First-principles data

| Crystal | Case | Theory | Remark | Result |
|---|---|---|---|---|
| the aqueous equilibrium [Zn(NO3)(H2O)5]⁺ ⇌ [Zn(NO3)(OH)(H2O)3] + H2O + H⁺ | ligand, in any protonation state: nitrate | r2SCAN-D4/SMD//B3LYP-D4 with no outer waters and a literature proton hydration energy | the same calculation in ωB97M-V/SMD missed its lab check; the method's mean absolute error on like measurements is 4.0 log units | pK_a at 25 °C 8.4 |
| [VO2(H3PO4)(H2O)3]⁺(aq) = [VO2(H2PO4)(H2O)3](aq) + H⁺(aq) | ligand, in any protonation state: phosphate | PBE0-D3(BJ)/SMD//B3LYP-D4 with 12 explicit outer waters | the same calculation in ωB97M-V/SMD missed its lab check; the method's mean absolute error on like measurements is 2.2 log units; a species often fell apart among outer waters | pK_a at 25 °C -2.4 |
| the aqueous equilibrium [PdCl3(H2O)]⁻ ⇌ [PdCl3(OH)]²⁻ + H⁺ | - | DLPNO-CCSD(T)/CBS//B3LYP-D4 plus ωB97M-V/SMD solvation with no outer waters and a literature proton hydration energy | the same calculation in ωB97M-V/SMD missed its lab check; the method's mean absolute error on like measurements is 4.4 log units | pK_a at 25 °C 12.6 |
| the aqueous equilibrium [WO2Cl(OH)(H2O)2] ⇌ [WO2Cl(OH)2(H2O)]⁻ + H⁺ | - | ωB97M-V/SMD//B3LYP-D4 with 12 explicit outer waters | this method missed its lab check; the method's mean absolute error on like measurements is 1.6 log units | pK_a at 25 °C 1.2; ΔrG° at 25 °C 6.7 kJ mol⁻¹ |